First-principles data

According to r2SCAN, HfNbMoAl in #216 has an occupation n_5d per Hf atom of 3.0, a mean energy of the filled hafnium 5d states measured from the Fermi level of -2.26 eV, an occupation n_4d per Nb atom of 4.3, a mean energy of the filled niobium 4d states measured from the Fermi level of -2.00 eV, an occupation n_4d per Mo atom of 5.3 and a mean energy of the filled molybdenum 4d states measured from the Fermi level of -1.96 eV.